Calculated properties

Compound  Case  Method  Remark  Core-level C 1s binding energy (from the vacuum level of the adsorbate-free surface, calibrated to one measured line) [eV]
amorphous SiO2 with 4.1 Si-CH3 groups/nm²  C atom (in CH2O2; bonded to H and 2 O, and to C of the surface) of reacted HCOOH (turned into C2H5O2 (with CH3 from the slab, on Si)), at a coverage of 0.69/nm²  PBEsol ΔSCF on r²SCAN+rVV10 geometries  its lab check passed, but had no case like this; one small patch, and a learned potential made the glass; other products may be lower  293.16